DFT results

TASK predicts that an O vacancy with added N near the interface of amorphous HfO2 on amorphous InGa3Zn2O8 (1.4 Å into the amorphous InGa3Zn2O8 from interface 1) (remark: one site in one model; includes a wider rearrangement of the stack; the same calculation in HSE06 missed its lab check) has a transition level above valence band of amorphous InGa3Zn2O8 (+1/-1) of 1.63 eV.
r2SCAN on r2SCAN+rVV10 geometries gives γ-InSe (R3m) with Br on 2% of the Se sites (3.4×10²⁰ cm⁻³) (bulk layered crystal, periodic array of neutral dopants, site beside 3 In (in its layer's upper half, along z), at the undoped r2SCAN+rVV10 lattice, site symmetry 3m, no spin-orbit coupling) (remark: not checked against measurements; another form is close in energy, and other methods may prefer it) a dopant scattering potential for electrons (rms matrix element times cell volume, between states 0.76 Å⁻¹ apart and 0.73 eV from the band edge) of 82 eV Å³.
HSE06 hybrid DFT gives the Zn(Al)–v(Al) center in aluminum nitride AlN (ground-state structure at each charge state q) (remark: the spin is unsure; not checked against measurements) a lowest principal value of the elastic dipole (positive if it expands the crystal) (charge 0) of 11.8 eV, a middle principal value of the elastic dipole (positive if it expands the crystal) (charge 0) of 13.6 eV and a highest principal value of the elastic dipole (positive if it expands the crystal) (charge 0) of 14.0 eV.
LAK on r2SCAN geometries predicts that an O atom (bonded to 4 In; 3.00 Å from the defect) at an O vacancy with one H 3.7 Å away (charge -1; as H on metal; the missing O was bonded to 1 In and 2 Zn; the metals nearest to the vacant site are Zn at 1.7 Å, In at 1.8 Å, Zn at 1.8 Å, Zn at 3.0 Å and In at 3.4 Å) in amorphous In-Zn-O with In:Zn = 2:1 (remark: such values missed their lab check; a learned potential made the glass; it may ionize in a larger cell; metals trap two of the electrons, and in HSE06 such forms are almost never as stable as charge +1) has a quadrupole coupling C_Q of ¹⁷O of -1.89 MHz.
r2SCAN with semicore states gives an O atom (bonded to 4 In at 2.10 to 2.26 Å) in amorphous In-Ga-Zn oxide (In:Ga:Zn = 10:1:1) (defect-free, quenched sample 7) (remark: such values missed their lab check; a learned potential made the glass) a quadrupole coupling C_Q of ¹⁷O of -2.91 MHz.
PBEsol on r2SCAN geometries gives W_i in amorphous W36Si14N50 (optimized from starting points in the largest free-volume pockets, avg. over sites) (remark: the same calculation in r2SCAN missed its lab check; a learned potential made the glass; an estimate, as the glass settled further at some sites; other atoms move most in some hops; single hops understate the barrier to diffusion) a solution energy at the easiest hop's saddle (against bulk W) of 2.21 eV.
rev-vdW-DF2 gives one platinum atom adsorbed on a 1T-phase HfSe2 monolayer (remark: the same calculation in r2SCAN+rVV10 missed its lab check on barriers) a hopping diffusion barrier in the easiest direction of 0.541 eV.
HSE06-D3(BJ)//r2SCAN+rVV10 predicts that the etch step (*Ge)2SiCl2 + Cl(g) → (*Ge)SiCl3 + *Ge• (Cl• breaking the Si-Ge back bond, from the Si side; once the site has reacted with 1 Cl2) on Si0.5Ge0.5(100)-(2×1), with one Cl on each dimer atom (at a site where one Si atom starts bonded to Cl at 2.03, Cl at 2.09, Ge at 2.37, Ge at 2.43 Å, 1.22 nm² cell) (remark: not checked against measurements; includes the strain of a crowded layer; one random arrangement of the alloy; without the halogen atom's spin-orbit coupling) has an adsorption energy before reaction (negative if bound) of -0.30 eV.
HSE06 hybrid DFT predicts that a Si dangling bond (backed by three Si) with P in place of the Si near the interface of Al2O3 on Si(001) (0.6 Å into the Si from interface 2, the lower (001) face of Si against Al2O3) (remark: one site in one model; shallow levels aren't counted) has a stable charge across the gap of Si of 0.00 e.
HSE06 on r2SCAN geometries gives an O atom (bonded to 2 In and 1 Ga; 3.35 Å from the defect) at an O vacancy holding two H (charge 0; as two H on metals; the missing O was bonded to 1 In, 1 Ga and 1 Zn; nearest metals Ga at 1.7 Å, Zn at 2.0 Å, In at 2.6 Å, Zn at 3.0 Å and In at 3.6 Å) in a-InGaZnO4 (low density, 5.24 g/cc) (remark: such values missed their lab check; a learned potential made the glass; includes a lasting rearrangement of the glass) a quadrupole coupling C_Q of ¹⁷O of 4.73 MHz.
HSE06 hybrid DFT gives the Cr(Ga) defect in gallium arsenide GaAs (charge 0, spin 3/2, about C3v symmetry, nucleus: As with 3 Ga at 2.44 to 2.47 Å and 1 Cr at 2.46 Å, 2.46 Å from the atom with the most spin, mean of 3 alike) (remark: the isotropic part lacks core polarization; in a test radical the isotropic part was over 25% off the all-electron value) a principal ⁷⁵As hyperfine value (smallest in size) of -33.1 MHz, a principal ⁷⁵As hyperfine value (middle in size) of -36.3 MHz and a principal ⁷⁵As hyperfine value (largest in size) of -86.4 MHz.
r2SCAN molecular dynamics predicts that one impact of a neutral 25 eV Ar atom on WS2 in the monolayer limit (perpendicular impact, aimed 0.49 Å laterally from a surface S at the very top and 1.42 Å from a W atom 1.6 Å beneath the top, 0 K slab) (remark: not checked against measurements; one trajectory, not a mean) has a kinetic energy of the reflected Ar of 5.00 eV, a share of its energy that the reflected Ar keeps of 20.0 %, an exit angle of the reflected Ar (from the normal) of 10 degrees and a scattering angle of the reflected Ar (from its incident direction) of 170 degrees.